initially bare 4H-SiC(11-20), after adsorbing 3.7 S per nm², removal of one surface atom as CS2(g), 1.07 nm² cell by r²SCAN+rVV10 (remark: not checked against measurements; an upper bound) => removal energy (at the easiest site found, with any ligands taken from the surface) 5.59 eV
Ge(111) with a full top-site Cl termination (one Cl per top Ge atom) after adsorbing 9.6 Cl per nm², removal of one surface atom as GeCl2(g), surface area of 1.25 nm² per cell by rev-vdW-DF2//r²SCAN+rVV10 (remark: not checked against measurements; a rebuilt layer, which a real surface needn't reach; an upper bound) => removal energy (at the easiest site found, with any ligands taken from the surface) 1.21 eV